Calculated properties

compound, system, theory, remark, ΔE_seg from a substitutional site in bulk RhAl (negative = attractive) [eV]
"RhAl (CsCl prototype), Σ3 (112)[1-10] symmetric tilt grain boundary, Ag on Al site", "replacing Al at the most compressed boundary site, coverage of one solute atom per 0.87 nm²", DFT (r2SCAN), not checked against measurements, 0.18